Calculated properties

orthorhombic SnZnAg₂S₄ [Ama2]; PBE0; calculated minimum direct band gap: 1.830 eV
Sc2FeZn4Ge2 [I4/mmm]; r²SCAN; C13: 70.51 GPa; C33: 138.1 GPa; C44: 58.47 GPa; maximum atom-resolved spin moment: 2.559 μ_B; Hill-averaged Poisson ratio: 0.266; longitudinal wave speed cL in a polycrystal: 5.164 km s⁻¹